Calculated properties

Within M11, AlBP$_2$ (#31) (uniaxial strain ε = +1.6% along [001]) is found to have a calculated E$_g$ (direct) of 5.652 eV. Within r²SCAN+SOC, kesterite Cu$_2$ZnSnS$_4$ ([001] axis strained by +3%, remaining dimensions unchanged) is found to have a calculated E$_g$ (direct) of 0.387 eV. ordered Ga$_{0.75}$Al$_{0.25}$P (#160) (uniaxial strain ε = -2.4% along [0001]) was studied in HSE06, where its calculated E$_g$ (direct) equals 2.300 eV. Na$_3$HF$_2$ (#71) (uniaxial strain ε = +1.6% along [001]) was studied in r²SCAN+D3(BJ), where its calculated E$_g$ (direct) equals 5.992 eV. Within LDA, HfTiN$_2$O (#107) (ε$_{biax}$ = +1.6% in the (110) plane) is found to have a calculated E$_g$ (direct) of 1.168 eV. ordered Ga$_{0.5}$Al$_{0.5}$BSb$_2$ (#8) was studied in HSE06, where its calculated E$_g$ (direct) equals 0.753 eV. MgSb$_2$ (#33) was studied in HSE06, where its calculated E$_g$ (direct) equals 1.790 eV. Within HSE06, PbSiO$_3$ (#221) (-4.5% equibiaxial strain in (001), other strain components zero) is found to have a calculated E$_g$ (direct) of 3.754 eV. KNbO3 (Amm2) (+1.12% shear strain between [001] and [100]) was studied in WC, where its calculated E$_g$ (direct) equals 3.013 eV. Within rMGGAC, Ag$_3$SO$_4$F (#215) is found to have a calculated E$_g$ (direct) of 2.279 eV. Mg5SSe4 (Immm) was studied in OFR2, where its calculated E$_g$ (direct) equals 2.145 eV. ordered In$_{0.25}$Al$_{0.75}$P$_{0.5}$Sb$_{0.5}$ (#160) (ε$_{biax}$ = +0.5% in the (0001) plane) was studied in HSE06, where its calculated E$_g$ (direct) equals 1.153 eV, its E$_{strain}$ equals 0.568 meV atom⁻¹ and its average in-plane stress (tensile positive) equals 0.695 GPa. Within PBEsol, ordered ZnS$_{0.25}$Te$_{0.75}$ (#8) is found to have a calculated E$_g$ (direct) of 0.774 eV. CsKAuAs (#11) (under 2 GPa) was studied in RS-DDH, where its calculated E$_g$ (direct) equals 1.607 eV. thortveitite-type In$_2$Ge$_2$O$_7$ ([100], [010] shear strain component = +2.4%) was studied in GLLB-SC, where its calculated E$_g$ (direct) equals 4.467 eV. Experiment gives unstrained In2Ge2O7 (C2/m) a band gap of 4.43 eV. rhombohedral MoS$_2$ (under 4 GPa) was studied in rev-vdW-DF2, where its calculated E$_g$ (direct) equals 1.807 eV.